{"formula": "orthorhombic Sb2S3", "case": "vanadium atom occupying an antimony lattice site (3-fold site), 12.5% V substitution", "xc": "PBEsol+DMFT", "largest local d moment surviving at long times in the paramagnet [μ_B]": 2.109, "largest instantaneous d-shell magnetic moment [μ_B]": 2.405}